Computed values

We ran hybrid DFT (HSE06) on HfZr6In intermetallic (Amm2, orthorhombic) (uniaxial strain ε = -0.8% along [001]) and found that its average volume per atom is 22.8 Å³ per atom.